First-principles data

A phosphorus substitutional on germanium in GeI2Sr4Te (P2/m, No. 10) (1 in 4) was studied in MACE-MPA-0 (machine-learned potential), where its substitution energy equals -1.26 eV.